{"compound": "Ru2Al3", "space_group": "I4/mmm", "system": "Cl on Al's site near Al on Ru's site", "method": "RPBE", "remark": "not checked against measurements", "formation energy relative to that of off-center Cl on Ru's site [eV]": 0.08}